DFT results

finite-field PBEsol predicts that those unreacted O-H bonds that were held in place (14 per cell) around the step O-SiMe3* + ZnEt2 → O-ZnEt* + SiMe3Et (earlier: SiMe3(NMe2) binds at O-H and loses NMe2 as HNMe2) on hydroxylated (0001) surface of α-Al2O3 at a bridging OH coverage of 15.3 nm⁻² (A_cell = 1.4 nm²) (remark: not checked against measurements; another conformer than in r2SCAN+rVV10; each bond is taken as a local mode) has an integrated molar absorption coefficient summed over their IR stretching bands (before the step, field normal to the surface) of 66 km/mol.